Calculated properties

* cubic tantalum carbide (space group Fm3̄m), vacancy-assisted diffusion of substitutional Mg on Ta sites, rock-salt: DFT-r2SCAN (remark: The lowest form has the vacancy as far from the guest as the definition allows, so they may repel, and be kept together only by the definition) ΔE_m for 3D migration 5.29 eV, highest solute-jump saddle-point energy E_sp 2.94 eV
* gallium antimonide, Mnᵢ migration, zinc-blende, 1+ charge state, unpaired electrons: 4: RPA+ on r2SCAN's orbitals ΔE_m for three-dimensional migration 0.24 eV
* silica, Auᵢ migration, α-quartz, 1- charge state: DFT-HSE06 (remark: this method missed its lab check) energy barrier to migration along [0 0 1] 0.40 eV
* ZrO2, Ar migration by the interstitial mechanism, monoclinic, charge 0: DFT-r2SCAN (remark: this method missed its lab check) E_m in the (1 0 0) plane 2.34 eV